Computed values

MgBeZn2Te4 [P3m1, trigonal] by DFT-HSE06 => lattice constant a 4.290 angstrom, c 14.28 angstrom, density ρ 4.921 g cm⁻³, average nearest-neighbour interatomic distance 2.598 angstrom, minimum interatomic distance 2.447 angstrom
RhPt3Zn4 [P4/mmm, tetragonal], Mg-for-Zn substitution, 1-in-16 replacement by DFT-HSE06 => substitutional energy -0.49 eV
YInSnBr6 [P312, trigonal], neutral Br-site vacancy, 27-atom supercell, referenced to the pure elements by DFT-r2SCAN => defect formation energy 3.23 eV
GaS2 [P-1, triclinic], two-dimensional structure, 2 monolayers by r2SCAN+D3(BJ) => E_vac − E_CBM 3.77 eV
LaRh2P2 [I4/mmm], (100) surface, 8.3 Å film by HISS (remark: doubtful: it includes the strain energy of another functional's geometry) => E_surf 1.51 J m-2
VWTaC3 [P3m1], (11-20) surface, 6.1 Å film by SG4 (remark: doubtful: it includes the strain energy of another functional's geometry) => E_surf 3.20 J m-2
BaFeCoP2 [I-4m2, tetragonal], neutral Co-site vacancy, 25-atom supercell, referenced to the pure elements by DFT (LDA) (remark: doubtful: it includes the strain energy of another functional's geometry) => defect formation energy 2.19 eV
CoNi2Al2(001) surface [I4/mmm, tetragonal], 21.5-Å-thick slab by HISS => vacuum work function 4.66 eV
HgGeSb2(110) surface [I-42d, tetragonal], 4.5-Å-thick slab by DFT-HSE06 => calculated energy band gap 0.81 eV
ZrWSi, (001) film, about 8 Å thick (on the ordered crystal's own axes), with Ta for the outermost Zr by DFT (LDA) => D(E) averaged from about 0.2 eV below to about 0.2 eV above EF 0.644 states/eV per atom
Hf2CuGe, (010) film, about 8 Å thick (on the ordered crystal's own axes) by DFT-HSE06 => vacuum work function 3.61 eV
Sc2AgGa2 [C2/m] by DFT-r2SCAN => D(E) averaged from about 0.2 eV below to about 0.2 eV above EF 0.512 states/eV per atom
LaThPt4Si4 [C2/m], neutral Pt-on-Si antisite (site 2 of 2), 30-atom cell by DFT-r2SCAN => D(E) averaged from about 0.4 eV below to about 0.4 eV above EF 0.496 states/eV per atom
MgLaNi2Ga2(11-20) surface [P-3m1, trigonal], 8.4-Å-thick slab by DFT (LDA) => vacuum work function 4.04 eV
ordered Ga0.125Al0.875As [Amm2, orthorhombic], neutral Al-site vacancy (site 2 of 4), 64-atom supercell, referenced to the pure elements by DFT-r2SCAN => defect formation energy 4.57 eV
HfTa4C5(001) surface [I4/m, tetragonal], 8.9-Å-thick slab by DFT-r2SCAN => E_surf 1.68 J m-2
φ-AgIn2 [I4/mcm], Ca substituting for In, 1 in 16 by DFT-r2SCAN (remark: doubtful: the k-mesh, or the interpolation on it, may be too coarse) => lattice constant a 6.872 angstrom, c 5.760 angstrom
Hf2AlC MAX phase(11-20) surface [P6_3/mmc, hexagonal], 8.1-Å-thick slab by HSE12 => vacuum work function 3.14 eV
K3ScH4F2 [P-1, triclinic] by r2SCAN+rVV10 => V/N 17.5 A^3/atom
CaIn5O8 [F-43m, cubic], Pb-for-In substitution (4-fold site), 1-in-20 replacement by DFT-r2SCAN (remark: doubtful) => substitutional energy 0.08 eV
Ti3AuN2 [P6_3/mmc, hexagonal], neutral Ti-on-Au antisite defect, 48-atom supercell, referenced to the pure elements by r2SCAN+SOC (remark: doubtful: it includes the strain energy of another functional's geometry) => defect formation energy 0.20 eV
MgCd2Zn2S5 [Cm], (010) surface, 5.9 Å film by DFT-HSE06 => calculated energy band gap 3.29 eV
ordered PbS0.5Se0.5(101) surface [I4_1/amd, tetragonal], 10.7-Å-thick slab by optB86b-vdW (remark: doubtful: it includes the strain energy of another functional's geometry) => E_surf 0.47 J m-2
La6Ag2Zn(10-10) surface [P-3m1, trigonal], 14.1-Å-thick slab by DFT-r2SCAN => vacuum work function 2.76 eV